Computed values

Task: estimate the a search for hops corrected in HSE06 (with a learned potential, which alone relaxed some or all structures) result for litharge (PbO) (remark: here with no correction for the supercell's size).
Answer: migration barrier for O by vacancies along the easiest path, by HSE06 0.41 eV

Q: What does a search for hops corrected in HSE06 (with a learned potential, which alone relaxed some or all structures) give for SrCeO3 [Pnma, orthorhombic] (ion: O, by: vacancy, directions: 1)?
A: The migration barrier for O by vacancies along the easiest path, by HSE06 is 0.33 eV.